Simulation summary

According to r2SCAN, a L12 In3Y(110) slab has a work function Φ of 3.9 eV.

According to r2SCAN, the (10-11) surface of ScNi6Ge4 (space group R-3m) has a work function Φ of 3.9 eV.

At the r2SCAN level, a NiBa2Si3(10-10) slab (space group P-62m, hexagonal) (non-spin-polarized) shows a work function Φ of 3.1 eV.

According to r2SCAN+rVV10, a C11b PdZr2(107) slab has a work function Φ of 3.8 eV.

At the r2SCAN level, a PdCaSb(100) slab (space group Pnma, orthorhombic) shows a work function Φ of 2.4 eV.

At the r2SCAN level, a Ga6V2Hf3(001) slab (space group Pmmn, orthorhombic) shows a work function Φ of 4.2 eV.

At the LDA level, the (100) surface of Ba3Ge5 (space group Cmcm) shows a work function Φ of 2.6 eV.

At the r2SCAN level, a WVO4(110) slab (space group Pbcn, orthorhombic) shows a work function Φ of 4.8 eV.

According to r2SCAN, a Pd2Nb(015) slab (space group Immm, orthorhombic) has a work function Φ of 4.5 eV.

According to r2SCAN, a Pd6FeMn(113) slab (space group P4/mmm, tetragonal) has a work function Φ of 4.7 eV.

According to r2SCAN+rVV10, an AuSb(100) slab (space group Fm-3m, cubic) has a work function Φ of 4.6 eV.

At the r2SCAN level, an Al2Mg10Ba(001) slab (space group Fmmm, orthorhombic) shows a work function Φ of 3.8 eV.

According to RPBE, the (101) surface of NiGe2 (space group Cmce) (no spin) has a work function Φ of 4.4 eV.

According to r2SCAN+rVV10, an In9Cu4Ca11(120) slab (space group Cmmm, orthorhombic) has a work function Φ of 3.2 eV.

According to r2SCAN+rVV10, a CdPt2(211) slab (space group Fd-3m, cubic) has a work function Φ of 4.9 eV.

At the r2SCAN level, the (201) surface of KAu2Sn (space group Pnma) shows a work function Φ of 3.5 eV.